compound & symmetry & case & theory & remark & highest zone-center phonon frequency [cm⁻¹] \\
\hline
MnP-type palladium monosilicide & Pnma & -2% (001) biaxial strain & PET-OMAD-S (machine-learned potential) & without LO-TO splitting & 386 \\